First-principles data

1. trirutile FeTa<sub>2</sub>O<sub>6</sub>: r2SCAN+U highest magnetic moment on any atom 3.49 Bohr magnetons, saturation magnetisation μ_0M_s 0.00 T, FM stabilisation energy against the most favourable competing order -2 meV per magnetic atom [experiment: ordered moment = 4.08 μB (for Fe)]
2. Nb<sub>4</sub>VC<sub>5</sub> (space group No. 87): r²SCAN highest magnetic moment on any atom 0.99 Bohr magnetons, saturation magnetisation μ_0M_s 0.00 T, spin polarization ratio at the Fermi energy (absolute value) 0.00 %, FM stabilisation energy against the most favourable competing order -61 meV per magnetic atom
3. Au3NbTe4 (space group P2/m): r2SCAN+rVV10 highest magnetic moment on any atom 0.74 Bohr magnetons, saturation magnetisation μ_0M_s 0.00 T, spin polarization ratio at the Fermi energy (absolute value) 0.00 %, FM stabilisation energy against the most favourable competing order -33 meV per magnetic atom
4. Bi<sub>2</sub>FeGaO<sub>6</sub> (space group No. 1): r2SCAN+U highest magnetic moment on any atom 3.77 Bohr magnetons, saturation magnetisation μ_0M_s 0.00 T, FM stabilisation energy against the most favourable competing order -78 meV per magnetic atom
5. Y3Ga3Cr2O12 (space group Ia-3d): r2SCAN+U (remark: the magnetic order is undecided) highest magnetic moment on any atom 2.47 Bohr magnetons, saturation magnetisation μ_0M_s 0.00 T, FM stabilisation energy against the most favourable competing order 0.0 meV per magnetic atom
6. CoH₂Ni (space group Pmma): r²SCAN highest magnetic moment on any atom 1.47 Bohr magnetons, saturation magnetisation μ_0M_s 0.00 T, spin polarization ratio at the Fermi energy (absolute value) 0.00 %, FM stabilisation energy against the most favourable competing order -15 meV per magnetic atom
7. Mg<sub>3</sub>VO<sub>4</sub> (space group No. 65): r2SCAN+U highest magnetic moment on any atom 2.20 Bohr magnetons, saturation magnetisation μ_0M_s 0.00 T, FM stabilisation energy against the most favourable competing order -139 meV per magnetic atom
8. Ni<sub>7</sub>VO<sub>8</sub> (space group No. 225): r2SCAN+U highest magnetic moment on any atom 2.27 Bohr magnetons, saturation magnetisation μ_0M_s 0.39 T, FM stabilisation energy against the most favourable competing order -79 meV per magnetic atom